At the r²SCAN+rVV10 level, Na3BaBiO5 [#12] shows a density of 5.27 g/cm3 and an energy of cohesion of 4.06 eV atom⁻¹.